Computed values

Task: estimate the r2SCAN meta-GGA result for ZrRh₆Ge₄ [P6̄m2, hexagonal].
Answer: enthalpy of formation -0.68 eV atom⁻¹

Q: What does HSE06+D3(BJ) give for As substituting for Te in Ga4TeS3 [Cm] (1 in 4)?
A: The calculated widest gap in the density of states around E_F is 1.608 eV and the calculated ε(lowest unoccupied) − ε(highest occupied) is 0.000 eV.